Computed values

| compound | case | method | Mo Bader charge (ground state) [e] | Q_Bader of Mo (final state, incl. core-hole charge) [e] |
|---|---|---|---|---|
| clean Mo(110) | surface Mo atom (bonded to 10 Mo, and to C of the adsorbate; level with the adsorbate-free surface's top heavy atom) beside intact adsorbed imidazole, θ = 0.89 nm⁻² | r2SCAN on r2SCAN+rVV10 geometries | 0.20 | -0.25 |